Computed values

compound & space group & expt. & method & result \\
\hline
SeO2 & P2_12_12_1, #19 & SeO2 (selenolite, tetragonal, P42/mbc): density 4.161 g/cm³ (299 K, X-ray diffraction) & r2SCAN+rVV10 & shear modulus 20.3 GPa; Young's modulus E 48.1 GPa; transverse contraction ratio 0.18; mass density 4.29 g/cm^3; bulk modulus of elasticity 23.4 GPa; A^U 1.7 \\
CeEuCoH6 & F-43m, #216 & - & r2SCAN & shortest Co–H distance 1.69 Å; shortest Ce–H distance 2.56 Å; shortest Eu–H distance 2.56 Å \\